DFT results

1. Ga/Sc co-doped ZrO₂ (6.25/6.25 cat.%, antipolar o-phase, Pbca) with 3.12% of its O sites vacant for charge balance, σ = 0, single SQS configuration, Zr₂₈Ga₂Sc₂O₆₂: r2SCAN (remark: not checked against measurements) shortest axis of the pseudocubic unit cell 5.052 Å, middle pseudocubic lattice parameter 5.088 Å, long-axis lattice parameter of the pseudocubic cell 5.224 Å
2. a-InGaZnO (In:Ga:Zn = 3:1:1), O atom (neighbours Zn at 2.10 Å (which has 4 O), In at 2.11 Å (6 O), In at 2.11 Å (5 O); 2.42 Å from the defect) at interstitial H (charge 0; as H on metal; nearest metals Zn at 1.7 Å, Zn at 2.0 Å, In at 2.9 Å, In at 3.0 Å and In at 3.2 Å): LAK on r²SCAN geometries (remark: a learned potential made the glass; the structure isn't a minimum in HSE06; this form is never the stable one in HSE06) s-projected atomic spin population (PAW sphere) 0.005 electrons, p-projected spin density integrated over the atomic PAW sphere 0.137 electrons
3. free-standing Hf₀.₅Zr₀.₅O₂ slab (parent phase: polar orthorhombic Pca21, orientation: (110), cation layers: 8), c as the polar axis, Hf layers alternating with Zr layers, each surface carrying 3 adsorbed HCl per 37 Å²: LDA on r²SCAN+rVV10 geometries (remark: not checked against measurements) surface energy γ (mean of both faces, relative to the crystal and free HCl at 0 K) -0.66 J/m^2, E − E_ref (ref.: bulk monoclinic P21/c with isolated HCl at 0 K) -146.8 meV per cation, energy of the parent bulk crystal relative to the bulk monoclinic (P21/c) phase 43.9 meV per cation, adsorption energy per HCl relative to the bare film (negative if favorable) -1.875 eV
4. zinc blende aluminum arsenide (space group F-43m, no. 216), As-site I: r2SCAN number of singly occupied orbitals in the +2 charge state 0.0, number of singly occupied orbitals in the +1 charge state 1, number of singly occupied orbitals in the 0 charge state 0.0, I local moment for q = +1 (PAW sphere) 0.00 μ_B
5. the gas-phase dissociative electron attachment e⁻ + Ni(MeCp)2 → Ni(MeCp) + MeCp⁻: PBE0-D3(BJ)//ωB97X-D3(BJ) (remark: not checked against measurements) thermochemical onset at 0 K 1.95 eV
6. Ru(0001) (clean surface), bis(diethylamino)silane adsorbed on a full inhibitor layer of aniline (bound by aniline → C6H6N* + ½ H2; 1.9 per nm²), 1.57 nm² supercell: r²SCAN+rVV10 d_min(Si_molecule–Ru_surface) 2.36 Å, d_min(H_molecule–Ru_surface) 1.65 Å, height of the precursor Si atom above the topmost heavy atom of the undisturbed layer 0.0 Å, sum of the Bader net atomic charges over the adsorbed molecule -0.06 e
7. corundum-type gallium oxide, Ga-site Hf, +1 charge state, 1 × 10²⁰ defects per cm³, at 300 K within the relaxation time approximation, excluding scattering by free carriers: HSE06 (partly with r²SCAN force constants) + T-matrix and Boltzmann transport (remark: the same calculation in r2SCAN missed its lab check on dopants that give free carriers; the defect's scattering is probably a little low) phonon frequency at 50% thermal conductivity accumulation 2.4 THz, phonon MFP at 50% thermal conductivity accumulation 51 nm
8. gas-phase ion-pair formation e⁻ + Me2S → CH3SCH2⁺ + H⁻ + e⁻, parent molecule: dimethyl sulfide: ωB97M-V//ωB97X-D3(BJ) (remark: not checked against measurements) thermochemical onset at 0 K 10.14 eV
9. hydrogenated amorphous silicon carbonitride (SiCN:H) with 39% H (modelled as Si36N22C28H54), one HCl molecule, at one cell's lowest site, centred 2.79 Å from the nearest atom of the undisturbed glass, closest contact H to H 1.54 Å, at rest: r²SCAN+rVV10 (remark: the glass is a bond-switching model; for the intact gas, which may also react with the glass) highest harmonic vibrational wavenumber of the guest in the rigid glass 2470 cm-1, 2nd highest harmonic eigenfrequency of the guest with the glass immobilised 470 cm-1, ω_harm of the guest (3rd highest mode, fixed host) 440 cm-1, 4th highest harmonic frequency of the guest (host atoms fixed) 90 cm-1, 5th highest harmonic frequency of the guest (host atoms fixed) 60 cm-1, 6th highest harmonic frequency of the guest (host atoms fixed) 30 cm-1
10. a-InGaZnO (In:Ga:Zn = 1:1:4), O atom (bonded to 1 Ga and 3 Zn; 2.90 Å from the defect) at interstitial H (charge -1; as a hydroxyl; nearest metals Zn at 2.5 Å, Zn at 2.6 Å, In at 2.7 Å, In at 2.8 Å and Zn at 2.9 Å): LAK on r²SCAN geometries (remark: such values missed their lab check; a learned potential made the glass; it may ionize in a larger cell; metals trap two of the electrons, and in HSE06 such forms are almost never as stable as charge +1) oxygen-17 quadrupolar coupling C_Q 2.39 MHz
11. W(CO)6 adsorbed on hydroxylated monoclinic HfO2(-111), with 2.3 terminal OH and 2.3 bridging OH per nm², coverage 0.76 per nm², intact: HSE06-D3//r²SCAN+rVV10 (remark: not checked against measurements; a bond of the surface opens) adsorption energy E_ads (negative = exothermic) -1.30 eV
12. MeOH adsorbed on Ge(100)-(2×1), with one OH and one H on each dimer, and every OH on the same side of the row, coverage 0.78 per nm², intact: rev-vdW-DF2//r²SCAN+rVV10 (remark: not checked against measurements) adsorption energy E_ads (negative = exothermic) -0.74 eV
13. fluorinated α-Al₂O₃(0001) with a bridging F coverage of 15.3 per nm², in which 4.4 O per nm² have been replaced by 2 F each, 1.37 nm² surface cell: r²SCAN+rVV10 (remark: a rebuilt layer, which a real surface needn't reach) VBM position of the slab on the absolute vacuum scale -9.58 eV, lowest empty electronic level of the slab, measured from vacuum -2.69 eV
14. Cu₂O(100) slab with 5.6 bridge-bonded OH per nm² (native Cu oxide model), reaction [C6H6N]* + MoCl5 → Cl* + [C6H6N]MoCl4 at a full inhibitor layer of aniline (bound by aniline + OH* → C6H6N* + H2O; 4.2 per nm²), 1.43 nm² supercell: optB88-vdW//r²SCAN+rVV10 (remark: not checked against measurements; a surface atom is drawn up, over an unknown barrier; other bonds change too) net reaction energy with reactants and products at infinite separation 0.54 eV
15. Σ9 (221)[1-10] symmetric tilt grain boundary in CsCl-type NiAl doped with interstitial fluorine, 1.35 solute atoms/nm²: RPBE (remark: not checked against measurements; a lower structure may exist) E_seg at the most stable site vs. the same site type in bulk NiAl (negative if bound) -2.11 eV
16. single Ir atom on freestanding graphene with a double vacancy, adsorbed state, 70-atom supercell of the sheet: r²SCAN+rVV10 E_vac − EF on the atom's side 4.47 eV
17. amorphous indium-zinc oxide (5:1 In:Zn), In atom (bonded to 6 O; 2.49 Å from the defect) at interstitial H (charge -1; as a hydroxyl; nearest metals Zn at 2.1 Å, In at 2.5 Å, In at 2.5 Å, In at 2.6 Å and In at 3.2 Å): r2SCAN (remark: not checked against measurements; a learned potential made the glass; it may ionize in a larger cell; metals trap two of the electrons, and in HSE06 such forms are almost never as stable as charge +1; without the cell's charged background, about 0.2 eV higher per unit of positive charge; with the core hole its sign may differ) initial-state In 1s core-level binding energy shift relative to the In average in the defect-free film -0.31 eV, In 1s binding energy shift in the initial-state approximation, relative to the same atom without the defect -0.20 eV
18. F-43m SiGe containing 8.7×10²⁰ cm⁻³ of C_Ge defects (3.7% of Ge sites), neutral dopants periodically arranged in the ordered alloy, cell fixed to the undoped r2SCAN one, site point group -43m: r2SCAN (remark: not checked against measurements) mean C nearest-neighbour bond length 2.059 Å, C offset from the regular lattice position 0.00 Å, mean bond distance between the atom to be replaced and its first neighbours in the perfect host crystal 2.402 Å
19. first intermediate in the aqueous oxidation of the Ga-As bond of Ga(OH)2(H2O)-AsH2 (a cluster model of GaAs) by H2O2, 4 further explicit waters, etchant at 1 mol/L, multistep oxidation; at this point: with the bond whole and no new group other than water on the metal after the oxidant has split: ωB97M-V/SMD//B3LYP-D4 Wiberg index of the scissile Ga–As bond to the leaving group 0.74, IAO atomic charge at the Ga centre 1.15 e, charge of the departing As atom in the intrinsic atomic orbital basis 0.87 e
20. amorphous InGaZnO4 (cooled at 270 K/ps), O atom (bonded to 3 In and 1 Zn; 3.82 Å from the defect) at interstitial H (charge +1; as a hydroxyl; nearest metals Ga at 2.4 Å, Zn at 2.5 Å, Zn at 2.6 Å, In at 2.9 Å and Zn at 2.9 Å): LAK on r²SCAN geometries (remark: such values missed their lab check; a learned potential made the glass; includes a lasting rearrangement of the glass) oxygen-17 quadrupolar coupling C_Q 1.66 MHz
21. α-quartz silica (space group P3₂21, no. 154), O-site S complexed with O-site N, q = -1: r2SCAN (remark: such values missed their lab check; the frozen core may make Si's shifts 10 to 20% too large) Si 2p XPS binding energy shift from the pristine host (initial-state approximation, one atom 1.0 Å away from the defect center) -2.06 eV, Si 2p XPS binding energy shift from the pristine host (initial-state approximation, one atom 2.4 Å away from the defect center) -0.92 eV, Si 2p XPS binding energy shift from the pristine host (initial-state approximation, one atom 2.9 Å away from the defect center) -2.03 eV
22. Cl-transfer step from adsorbed AlHCl₂ to the Ir(111) surface, AlHCl₂* → AlHCl* + Cl*: harmonic transition-state theory on optB88-vdW//rev-vdW-DF2 (remark: the same calculation in rev-vdW-DF2 missed its lab check on barriers) log10 of the reaction probability per gas-surface collision at 300 °C 0.0
23. the gas-phase dissociation AlH3(OMe2) → AlH3 + Me2O: PBE0-D3(BJ)//ωB97X-D3(BJ) (remark: not checked against measurements) BDE at 0 K 0.95 eV
24. gas-phase dissociation TiCl3(OMe) → TiCl3 + OCH3: CCSD(T)//ωB97X-D3(BJ) (remark: not checked against measurements; some of this molecule's thresholds have a large triples correction) BDE at 0 K 4.31 eV